DFT results

O-precovered Mo(110) (8.0 O per nm²) with adsorbed MoOBr2, 1.12 nm² cell
functional: RPBE//rev-vdW-DF2
remark: the same calculation in rev-vdW-DF2 missed its lab check on clean surfaces; an adsorbed state may be short-lived
change in adsorption energy from the clean surface (positive if weaker): 1.32 eV

NH2NH adsorbed on Ru(0001) precovered with 1.3 (Cp) per nm², 1.59 nm² cell
functional: optB88-vdW//rev-vdW-DF2
remark: the same calculation in rev-vdW-DF2 missed its lab check on clean surfaces; the clean surface's cell may differ in width
change in adsorption energy from the clean surface (positive if weaker): 0.22 eV

HCOOH adsorbed on Rh(211) precovered with 1.7 hfac per nm², 1.78 nm² cell, hfac: hexafluoroacetylacetonate
functional: r²SCAN+rVV10//rev-vdW-DF2
remark: the same calculation in rev-vdW-DF2 missed its lab check on clean surfaces; the search may have missed a lower arrangement of the layer; the slab's lower magnetic state isn't used; the clean surface's cell may differ in width
change in adsorption energy from the clean surface (positive if weaker): -0.18 eV